DFT results

GeH on ZrNBr was studied in r2SCAN+rVV10 with HSE06 band edges (remark: this method failed a lab check: barrier for holes), where its valence band offset (ZrNBr relative to GeH) equals -1.89 eV.

Within r2SCAN+rVV10 with HSE06 band edges, monolayer tungsten disulfide stacked on monolayer PtSeTe (remark: this method failed a lab check: barrier for holes) is found to have a valence band offset (PtSeTe relative to WS2) of 0.954 eV.

monolayer lanthanum oxychloride stacked on monolayer antimony triiodide was studied in r2SCAN+rVV10 with HSE06 band edges (remark: this method failed a lab check: barrier for holes), where its valence band offset (SbI3 relative to LaOCl) equals 1.61 eV.

Mg(OH)2 on GaS was studied in r2SCAN+rVV10 with HSE06 band edges (remark: this method failed a lab check: barrier for holes), where its valence band offset (GaS relative to Mg(OH)2) equals -1.17 eV.

monolayer cadmium iodide stacked on monolayer PtTeS was studied in r2SCAN+rVV10 with HSE06 band edges (remark: this method failed a lab check: barrier for holes), where its valence band offset (PtTeS relative to CdI2) equals 0.246 eV.

Within r2SCAN+rVV10 with HSE06 band edges, monolayer MoTeSe stacked on monolayer MoTeS (remark: this method failed a lab check: barrier for holes) is found to have a valence band offset (MoTeS relative to MoTeSe) of -0.405 eV.

Mo0.75W0.25Se2 on PtTeS was studied in r2SCAN+rVV10 with HSE06 band edges (remark: this method failed a lab check: barrier for holes), where its valence band offset (PtTeS relative to Mo0.75W0.25Se2) equals -0.815 eV.

Within r2SCAN+rVV10 with HSE06 band edges, monolayer phosphorene stacked on monolayer tin disulfide (remark: unreliable, as it has next to no gap; this method failed a lab check: barrier for holes) is found to have a valence band offset (SnS2 relative to phosphorene) of -1.84 eV.

monolayer calcium iodide stacked on monolayer tin disulfide was studied in r2SCAN+rVV10 with HSE06 band edges (remark: this method failed a lab check: barrier for holes), where its valence band offset (SnS2 relative to CaI2) equals -0.301 eV.

monolayer platinum ditelluride stacked on monolayer MoSeTe was studied in r2SCAN+rVV10 with HSE06 band edges (remark: this method failed a lab check: barrier for holes), where its valence band offset (MoSeTe relative to PtTe2) equals -0.534 eV.

Within r2SCAN+rVV10 with HSE06 band edges, monolayer bismuth telluride stacked on monolayer tin selenide (remark: unreliable, as it has next to no gap; this method failed a lab check: barrier for holes) is found to have a valence band offset (SnSe relative to Bi2Te3) of 0.807 eV.

Within r2SCAN+rVV10 with HSE06 band edges, LaOBr on SbI3 (remark: this method failed a lab check: barrier for holes) is found to have a valence band offset (SbI3 relative to LaOBr) of 1.46 eV.

Within r2SCAN+rVV10 with HSE06 band edges, monolayer platinum diselenide stacked on monolayer zirconium nitride bromide (remark: this method failed a lab check: barrier for holes) is found to have a valence band offset (ZrNBr relative to PtSe2) of -1.18 eV.

monolayer magnesium hydroxide stacked on monolayer BiITe was studied in r2SCAN+rVV10 with HSE06 band edges (remark: this method failed a lab check: barrier for holes), where its valence band offset (BiITe relative to Mg(OH)2) equals -0.0827 eV.

Within r2SCAN+rVV10 with HSE06 band edges, monolayer platinum disulfide stacked on monolayer MoTeSe (remark: this method failed a lab check: barrier for holes) is found to have a valence band offset (MoTeSe relative to PtS2) of 1.11 eV.

Within r2SCAN+rVV10 with HSE06 band edges, monolayer WSSe stacked on monolayer hafnium diselenide (remark: this method failed a lab check: barrier for holes) is found to have a valence band offset (HfSe2 relative to WSSe) of -0.625 eV.